r2SCAN predicts that the 11 O atoms (those within 4 Å of the defect) at an O vacancy (charge 0; the missing O was bonded to 3 In and 2 Zn; nearest metals In at 1.5 Å, In at 2.3 Å, In at 2.4 Å, Zn at 2.4 Å and Zn at 2.5 Å) in a-In–Ga–Zn–O with cation ratio In:Ga:Zn = 4:1:1 (remark: not checked against measurements; a learned potential made the glass) has a mean initial-state O 1s core-level shift (CLS) in binding energy vs. the same atoms without the defect of 0.14 eV.